| compound | functional | remark | result |
|---|---|---|---|
| a single Co adatom on Cu(100) with Bi in a quarter of its top layer | transition-state theory on r2SCAN+rVV10 | not checked against measurements; the adatom is metastable, as it's lower once it enters or rearranges the surface; the added element's arrangement is assumed; the prefactor is assumed, and may be tenfold off; only a scale, as the barrier is under 3 kT | rate per path of exchange with a surface atom (250 °C) 3.6e+11 s⁻¹; rate per path of exchange with a surface atom (400 °C) 5.9e+11 s⁻¹ |
| one adsorbed Rh atom on an Au(100) substrate | transition-state theory on PBEsol with r2SCAN+rVV10's prefactor | the same calculation in r2SCAN+rVV10 missed its lab check on barriers; the adatom is metastable, as it's lower once it enters or rearranges the surface; functionals disagree on its spin; the prefactor is assumed, and may be tenfold off | rate per path of exchange with a surface atom (25 °C) 2.4e+07 s⁻¹; rate per path of exchange with a surface atom (100 °C) 2.6e+08 s⁻¹; rate per path of exchange with a surface atom (250 °C) 4e+09 s⁻¹; rate per path of exchange with a surface atom (400 °C) 1.8e+10 s⁻¹ |
| a single Nb adatom on Ir(100) | transition-state theory on r2SCAN+rVV10 | this method missed its lab check on barriers; the prefactor is assumed, and may be tenfold off | rate per path of exchange with a surface atom (25 °C) 2.3e-10 s⁻¹; rate per path of exchange with a surface atom (100 °C) 6.2e-06 s⁻¹; rate per path of exchange with a surface atom (250 °C) 0.71 s⁻¹; rate per path of exchange with a surface atom (400 °C) 450 s⁻¹ |
| W on Ta(110)-supported pseudomorphic bilayer Ti (one adatom) | transition-state theory on r2SCAN+rVV10 with PBEsol's prefactor | not checked against measurements; the search for paths was incomplete; the added element's arrangement is assumed; the prefactor is assumed, and may be tenfold off | rate per path of exchange with a surface atom (25 °C) 1.2e+07 s⁻¹; rate per path of exchange with a surface atom (100 °C) 1.5e+08 s⁻¹; rate per path of exchange with a surface atom (250 °C) 2.8e+09 s⁻¹; rate per path of exchange with a surface atom (400 °C) 1.4e+10 s⁻¹ |
| one adsorbed W atom on an Pd(100) substrate | transition-state theory on PBEsol | the same calculation in r2SCAN+rVV10 missed its lab check on barriers; the adatom is metastable, as it's lower once it enters or rearranges the surface; the prefactor is assumed, and may be tenfold off; only a scale, as the barrier is under 3 kT | rate per path of exchange with a surface atom (25 °C) 3.1e+11 s⁻¹; rate per path of exchange with a surface atom (100 °C) 5.2e+11 s⁻¹; rate per path of exchange with a surface atom (250 °C) 9.2e+11 s⁻¹; rate per path of exchange with a surface atom (400 °C) 1.3e+12 s⁻¹ |
| one adsorbed Al atom on an Pt(100) substrate | transition-state theory on PBEsol with r2SCAN+rVV10's prefactor | the same calculation in r2SCAN+rVV10 missed its lab check on barriers; the prefactor is assumed, and may be tenfold off | rate per path of exchange with a surface atom (25 °C) 160 s⁻¹; rate per path of exchange with a surface atom (100 °C) 23000 s⁻¹; rate per path of exchange with a surface atom (250 °C) 6.5e+06 s⁻¹; rate per path of exchange with a surface atom (400 °C) 1.5e+08 s⁻¹ |
| one adsorbed Re atom on an Fe(100) substrate | transition-state theory on RPBE | the same calculation in r2SCAN+rVV10 missed its lab check on barriers; the prefactor is assumed, and may be tenfold off | rate per path of exchange with a surface atom (25 °C) 6.6e+06 s⁻¹; rate per path of exchange with a surface atom (100 °C) 8e+07 s⁻¹; rate per path of exchange with a surface atom (250 °C) 1.4e+09 s⁻¹; rate per path of exchange with a surface atom (400 °C) 6.7e+09 s⁻¹ |